DFT results

According to PBEsol, the (111) facet of PdCd₃ (Pm3̄m, cubic) (thickness t = 9.6 Å) (remark: doubtful: the k-mesh, or the interpolation on it, may be too coarse) has a work function of 4.50 eV. According to LDA, the (11-20) surface of NiTeSe (P3m1) (9.3 Å film) has a work function of 4.95 eV. Experiment gives In (tetragonal, I4/mmm) a work function of 4.12 eV. At the LDA+SOC level, the (001) facet of In (Im3̄m, cubic) (thickness t = 7.4 Å) shows a work function of 4.37 eV. At the WC level, a two-dimensional structure of NbS₂ shows a work function of 6.17 eV.